Calculated properties

Sr2ZrSnO6 [Fm-3m], (210) surface, ending in half a plane of Sr2O2 over ZrSnO4, from the bulk band edges; r²SCAN; E_vac − E_VBM: 5.0 eV
monoclinic Tl2Cd3Sb3 [C2/m], (100) slab, TlSb termination above Tl, from the bulk band edges; r2SCAN+rVV10; E_vac − E_VBM: 4.1 eV
tetragonal GaInCu2Te4 [I-4], (101) slab, Te termination above Ga, from the bulk band edges; HSE; E_vac − E_VBM: 5.2 eV
Ca3SnS4 [P4/mmm], (110) surface, ending in Ca3SnS4 over Ca3SnS4, from the bulk band edges; HSE; E_vac − E_VBM: 3.3 eV
monoclinic Ba3Sb4O [P2_1/c], (001) slab, Ba termination above Ba and Sb, from the bulk band edges; HSE; E_vac − E_VBM: 2.7 eV
monoclinic Al2Cu2Te3S [C2], (110) slab, Te termination above Al, from the bulk band edges; r2SCAN+rVV10; E_vac − E_VBM: 5.3 eV
ScWO4 [Cmmm], (131) surface, ending in O over O and ScW, from the bulk band edges; HSE; E_vac − E_VBM: 5.0 eV
orthorhombic ordered Mg0.5Cd0.5Te [Pmn2_1], (100) slab, MgCdTe2 termination above MgCdTe2, from the bulk band edges; r2SCAN+rVV10; E_vac − E_VBM: 5.7 eV
tetragonal AlMg2AgSe4 [I-42m], (101) slab, half a plane of Ag termination above Se, from the bulk band edges; r2SCAN+rVV10; E_vac − E_VBM: 6.1 eV
tetragonal Ba5Sb3F [I4/mcm], (112) slab, half a plane of Ba2F2 termination above Ba, from the bulk band edges; r2SCAN+rVV10; E_vac − E_VBM: 2.3 eV
Cu(BF4)2 [C2/m], (010) surface, ending in 2 F over CuB2F4, from the bulk band edges; HSE; E_vac − E_VBM: 10.8 eV
monoclinic MgCaSi2O6 [C2/c], (010) slab, Mg termination above 2 O, from the bulk band edges; HSE; E_vac − E_VBM: 8.7 eV
monoclinic Ba2VO9P2 [C2/c], (100) slab, O termination above O and Ba, from the bulk band edges; r2SCAN+U; E_vac − E_VBM: 5.1 eV
rhombohedral InGeTe3 [R-3], (0001) slab, 3 Te termination above Ge, from the bulk band edges; r2SCAN+rVV10; E_vac − E_VBM: 5.5 eV
La2NiO4 [P42/ncm], (100) surface, ending in half a plane of O over O, from the bulk band edges; r2SCAN+U; E_vac − E_VBM: 5.0 eV
tetragonal Ti3HfBa4O12 [I4mm], (110) slab, half a plane of O termination above Ba2HfTiO2, from the bulk band edges; HSE; E_vac − E_VBM: 6.9 eV
thiospinel Rh2CoS4, (311) slab, Rh termination above 3 S, from the bulk band edges; r²SCAN; E_vac − E_VBM: 5.3 eV
tetragonal GaCu2BSe4 [I-4], (101) slab, Cu termination above Se and Cu, from the bulk band edges; HSE; E_vac − E_VBM: 5.4 eV
tetragonal TiCa2O4 [I4/mmm], (001) slab, O termination above Ca, from the bulk band edges; HSE; E_vac − E_VBM: 5.2 eV
cubic perovskite SrGeO3, (100) slab, GeO2 termination above SrO, from the bulk band edges; HSE; E_vac − E_VBM: 7.4 eV
cation-ordered wurtzite WZn3N4, (001) slab, N termination above Zn3W, from the bulk band edges; r²SCAN; E_vac − E_VBM: 7.7 eV
monoclinic SnZnSbAs [Cc], (110) slab, half a plane of Sb termination above Zn, from the bulk band edges; HSE; E_vac − E_VBM: 4.5 eV
monoclinic BeSrF4 [P2_1/c], (11-1) slab, F (out of 3 F) termination above 2 F (out of 3 F) and Sr, from the bulk band edges; HSE; E_vac − E_VBM: 10.5 eV
cubic Be3ZnSe4 [P-43m], (110) slab, ZnBeSe2 termination above Se, from the bulk band edges; r²SCAN; E_vac − E_VBM: 6.0 eV
tetragonal NbP2S8 [P-4n2], (101) slab, half a plane of S termination above P, from the bulk band edges; r²SCAN; E_vac − E_VBM: 5.8 eV
BiInO3 [Pnma], (001) surface, ending in 2 O over O, from the bulk band edges; HSE; E_vac − E_VBM: 6.2 eV
monoclinic Ga2Ca3N4 [C2/c], (101) slab, Ga termination above N, from the bulk band edges; HSE; E_vac − E_VBM: 3.5 eV
half-Heusler PdYSb, (110) slab, PdYSb termination above PdYSb, from the bulk band edges; r²SCAN; E_vac − E_VBM: 3.6 eV
Sr3MoO6 [R-3], (01-12) surface, ending in Sr over 2 O and Sr, from the bulk band edges; r²SCAN; E_vac − E_VBM: 4.4 eV
cubic double perovskite AlSr2SbO6, (111) slab, half a plane of Al termination above SrO3, from the bulk band edges; r²SCAN; E_vac − E_VBM: 4.7 eV
monoclinic NiPSe3 [C2/m], (130) slab, 2 Se termination above Se, from the bulk band edges; HSE; E_vac − E_VBM: 6.2 eV
BaY2O4 [Pnma], (100) surface, ending in half a plane of Ba over O, from the bulk band edges; HSE; E_vac − E_VBM: 4.0 eV